Computed values

Task: estimate the r2SCAN meta-GGA result for a V(Ti) (q = 0) center (site 2 of 3) in Ti5In6 (Immm) (cell size N_atoms = 33).
Answer: mean radial displacement of the defect's first coordination shell (positive outward) -0.118 Å and largest displacement of a host atom 0.433 Å

Q: What does r2SCAN meta-GGA give for a neutral P vacancy in Ga3BN3P (P3m1) (32-atom cell)?
A: The mean radial displacement of the defect's first coordination shell (positive outward) is 0.692 Å and the largest displacement of a host atom is 0.699 Å.

Q: What does HSE06 hybrid DFT give for a Zn(Mg) (q = 0) center (site 1 of 3) in Mg5ZnO6 (P4/mmm) (cell size N_atoms = 48)?
A: The mean radial displacement of the defect's first coordination shell (positive outward) is 0.024 Å and the largest displacement of a host atom is 0.027 Å.

Task: estimate the r2SCAN meta-GGA result for a Nb(Rh) (q = 0) center in NbRhCoGa (I-4m2) (cell size N_atoms = 32).
Answer: mean radial displacement of the defect's first coordination shell (positive outward) 0.042 Å and largest displacement of a host atom 0.072 Å

Q: What does r2SCAN meta-GGA give for a Vac(V) (q = 0) center (next to 8 V) in V3Ru (Fm-3m) (cell size N_atoms = 32)?
A: The mean radial displacement of the defect's first coordination shell (positive outward) is -0.049 Å and the largest displacement of a host atom is 0.049 Å.

Q: What does GGA-PBEsol give for a V(O) (q = 0) center in beta-cristobalite SiO2 (I-42d) (cell size N_atoms = 24)?
A: The mean radial displacement of the defect's first coordination shell (positive outward) is -0.320 Å and the largest displacement of a host atom is 0.719 Å.

Q: What does r2SCAN meta-GGA give for a La(Ni) (q = 0) center (site 1 of 5) in LaScNi10 (Pmmm) (cell size N_atoms = 24)?
A: The mean radial displacement of the defect's first coordination shell (positive outward) is 0.090 Å and the largest displacement of a host atom is 0.545 Å.

Task: estimate the r2SCAN meta-GGA result for a V(O) (q = 0) center (site 1 of 4) in Hf3WO8 (P2) (cell size N_atoms = 24).
Answer: mean radial displacement of the defect's first coordination shell (positive outward) -0.167 Å and largest displacement of a host atom 0.408 Å

Task: estimate the r2SCAN meta-GGA result for a V(Pd) (q = 0) center (site 3 of 4) in Sr3YPd8 (Cm) (cell size N_atoms = 36).
Answer: mean radial displacement of the defect's first coordination shell (positive outward) -0.023 Å and largest displacement of a host atom 0.136 Å

Q: What does r2SCAN meta-GGA give for a Si(Ge) (q = 0) center (site 8 of 8) in Ge2Si (Pmm2) (cell size N_atoms = 48)?
A: The mean radial displacement of the defect's first coordination shell (positive outward) is -0.039 Å and the largest displacement of a host atom is 0.041 Å.

Task: estimate the r2SCAN meta-GGA result for a Fe(Sc) (q = 0) center in Sc2Fe3Ir (R-3m) (cell size N_atoms = 24).
Answer: mean radial displacement of the defect's first coordination shell (positive outward) -0.032 Å and largest displacement of a host atom 0.084 Å

Task: estimate the r2SCAN meta-GGA result for a neutral As vacancy (site 3 of 6) in Ga3Al5P2As6 (R3m) (48-atom cell).
Answer: mean radial displacement of the defect's first coordination shell (positive outward) -0.223 Å and largest displacement of a host atom 0.510 Å